Calculated properties

Q: What does MACE-MPA-0 (machine-learned potential) give for Co substituting for Pt (Co$_{\mathrm{Pt}}$) (site 2 of 3) in FePt$_{5}$ (C2/m, no. 12) (1 out of 40)?
A: The energy of substitution is 0.07 eV.

Task: estimate the HSE06 result for Sb substituting for Ta (Sb$_{\mathrm{Ta}}$) in L12 TaCo$_{3}$ (Pm-3m, no. 221) (1 out of 8).
Answer: electronic density of states near the Fermi level (within about 0.4 eV) 0.343 states/eV per atom

Q: What does PET-OMAD-S (machine-learned potential) give for CuGe$_{2}$As$_{3}$(010) (Imm2, no. 44) (17.7 Å thick layer)?
A: The surface energy γ is 0.68 J m⁻².

Q: What does optPBE-vdW give for the (010) surface of NaAlAsO4F (C2/c) (8.5 Å film) (remark: doubtful: it includes the strain energy of another functional's geometry)?
A: The surface energy γ is 2.25 J m⁻².

Q: What does PBEsol give for ordered Cd$_{0.2}$Hg$_{0.8}$S$_{0.2}$Se$_{0.8}$(100) (I-4m2, no. 119) (6.4 Å thick layer)?
A: The electron affinity (EA) is 4.56 eV.

Q: What does r2SCAN give for IrGa$_{2}$ (P-62m, no. 189)?
A: The cell length a is 7.091 Å and the c-axis lattice parameter is 3.066 Å.

Q: What does r2SCAN-L give for Ti3Pd2PtGe2Si (Amm2)?
A: The atomic volume is 15.4 Å³ per atom.

Q: What does HSE06 give for a neutral In vacancy (site 1 of 4) in In4S3Se3 (Cm) (30-atom cell)?
A: The mean outward displacement of first-shell atoms from the defect site is -0.445 Å and the maximum displacement of a host atom from its unrelaxed position is 1.942 Å.

Q: What does PBEsol give for a slab cut parallel to the (101) plane of CrAl$_{4}$ (thickness ≈ 12 Å, indexed as {215} in the underlying tetragonal cell, In substituted for the outermost Al) (remark: doubtful)?
A: The net magnetic moment μ is 0.23 μB per atom.

Q: What does HISS give for ordered Cd$_{0.4}$Zn$_{0.6}$S$_{0.4}$Te$_{0.6}$(11-20) (R3m, no. 160) (4.2 Å thick layer)?
A: The VBM depth below vacuum is 6.43 eV.

Q: What does HSE06 give for Br substituting for O in Mg2SiO4 (Fd-3m) (1 in 32)?
A: The theoretical largest eigenvalue gap in the neighborhood of the Fermi level is 3.030 eV, the theoretical occupied-unoccupied gap is 2.367 eV, the total magnetization of the cell is 1 Bohr magnetons and the largest on-site spin moment is 0.121 Bohr magnetons.
Experiment gives undoped Mg2SiO4 (forsterite, Pnma) a band gap of 8.7 eV (300 K, normal-incidence specular reflectance).

Q: What does PBEsol give for PdCu$_{2}$Al(110) (F-43m, no. 216) (6.3 Å thick layer) (remark: doubtful)?
A: The electronic density of states near the Fermi level (within about 0.2 eV) is 0.444 states/eV per atom.

Q: What does EAM (force field) give for Co$_{2}$Pd$_{2}$Ni (I4mm, no. 107)?
A: The incompressibility is 173 GPa.

Q: What does r2SCAN give for the (100) surface of Sr2Pd2Ga (Fdd2) (5.1 Å film)?
A: The work function Φ is 2.80 eV.

Q: What does PBEsol give for LaYCu$_{2}$O$_{4}$(11-20) (P-3m1, no. 164) (9.2 Å thick layer)?
A: The electron affinity (EA) is 1.62 eV.

Task: estimate the r2SCAN result for Nb substituting for Hf (Nb$_{\mathrm{Hf}}$) in Hf$_{2}$Cr$_{3}$Si (P6$_{3}$/mmc, no. 194) (1 out of 12).
Answer: energy of substitution -0.07 eV

Task: estimate the HSE06 result for Ca$_{3}$Cu$_{6}$As$_{3}$Sb$_{2}$P (P31m, no. 157).
Answer: electronic density of states near the Fermi level (within about 0.4 eV) 0.425 states/eV per atom

Task: estimate the BEEF-vdW result for Cr substituting for Cd in CdIn2O4 (I41/amd) (1 in 4) (remark: doubtful: the moment doesn't fit the electron count, so bands are partly filled on this k-mesh).
Answer: total magnetization of the cell 3.778 Bohr magnetons and largest on-site spin moment 3.407 Bohr magnetons

Q: What does r2SCAN give for Fe$_{2}$IrRh$_{6}$(001) (C2/m, no. 12) (12.9 Å thick layer)?
A: The electronic density of states near the Fermi level (within about 0.2 eV) is 1.173 states/eV per atom, the electron spin polarization in an energy window around E$_{F}$ is 15.69 % and the largest on-site spin moment is 3.311 Bohr magnetons.

Q: What does PBEsol give for Ta substituting for Nb (Ta$_{\mathrm{Nb}}$) in NbCo$_{4}$Al (F-43m, no. 216) (1 out of 4)?
A: The cell length a is 6.555 Å, the avg. dopant–NN distance (16 neighbors) is 2.746 Å and the ΔV$_{atom}$/V$_{atom}$ is -0.040 %.

Task: estimate the MS-PBEl result for Mn$_{2}$ZnO$_{6}$ (P-31m, no. 162).
Answer: electronic density of states near the Fermi level (within about 0.4 eV) 0.431 states/eV per atom, electron spin polarization in an energy window around E$_{F}$ 97.79 % and largest on-site spin moment 2.450 Bohr magnetons

Q: What does PET-OMAD-S (machine-learned potential) give for silver antimony disulfide (P2/c, no. 13)?
A: The lowest q = 0 optical phonon frequency ν$_{opt}$ (minus sign if imaginary) is 29.32 cm^-1.

Q: What does LDA give for AuAg$_{4}$In(11-20) (P3m1, no. 156) (5.9 Å thick layer) (remark: doubtful)?
A: The electronic density of states near the Fermi level (within about 0.2 eV) is 0.301 states/eV per atom.

Task: estimate the r2SCAN result for the (110) surface of MgLa2O4 (Cmce) (12.5 Å film).
Answer: surface energy γ 1.41 J m⁻²